Formula & Symmetry & System & Method & Remark & Magnetic moment [μ_B/atom] \\
\hline
MnCoPt$_{6}$Ni & Fmm2 & - & GGA-PBEsol & - & 0.79 \\
Co$_{3}$Pd & P6$_{3}$/mmc & magnetic ordering: ferromagnetic & r2SCAN meta-GGA & - & 1.48 \\
Sr$_{4}$Cr$_{3}$O$_{10}$ & I4/mmm & - & GGA-PBEsol & not the ground state & 0.35 \\
MnZnS2 & P3m1 & spins alternating (10-11) planes & GGA-PBEsol & - & 0.00 \\
WFeIr2 & P4/mmm & on the lattice of NbFeIr2 & r2SCAN+SOC & - & 0.49 \\
PtNi$_{7}$ & P-6m2 & - & GGA-PBEsol & - & 0.60 \\
Fe$_{2}$Co$_{3}$PdNi$_{2}$ & Cmmm & - & HSE06 hybrid DFT & - & 1.69 \\
Ti$_{5}$WCu$_{4}$ & P4/mmm & at the lattice parameters of Ti$_{5}$WRu$_{4}$ & r2SCAN meta-GGA & - & 0.31 \\
Nb$_{2}$Ir$_{3}$Co$_{3}$ & P-6m2 & - & GGA-PBEsol & - & 0.07 \\
cubic KMnCl$_{3}$ & - & pressure: 1 GPa & GGA-PBEsol & - & 0.00 \\
O & P41212 & at 4 GPa & HSE06+D3(BJ) & - & 1.00 \\
Co$_{4}$P$_{6}$N$_{12}$S & I-43m & - & GGA-PBEsol & not the ground state & 0.52 \\
Li$_{2}$CrBr$_{4}$ & C2/m & +1.6% biaxial strain in (010), no Poisson relaxation & GGA-PBEsol & - & 0.00 \\
VSn2PtS8 & P2/m & -1.2% uniaxial strain along [100] & rev-vdW-DF2 & - & 0.08 \\
ordered Fe$_{3}$Sn$_{0.5}$Si$_{0.5}$ & P4/mmm & - & r2SCAN meta-GGA & - & 1.74 \\
Ca$_{2}$CrO$_{4}$ & I4/mmm & opposite spins on successive (101) layers & r2SCAN meta-GGA & - & 0.00 \\